Calculated properties

| Formula | Method | Remark | Result |
|---|---|---|---|
| the reaction Mo(CH2CHCH2)Cp(CO)2* → Mo(CH2CHCH)Cp(CO)2* + H* on Mo(110) | RPBE//rev-vdW-DF2 | it probably has a faster way to split | energy barrier for the surface reaction from the adsorbed initial state 0.86 eV; transition-state energy relative to the gas-phase reactant -1.47 eV |
| H-transfer step from adsorbed CH3CC to the Ru(10-15) surface, CH3CC* → CH2CC* + H* | rev-vdW-DF2 | this method missed its lab check | energy barrier for the surface reaction from the adsorbed initial state 0.39 eV |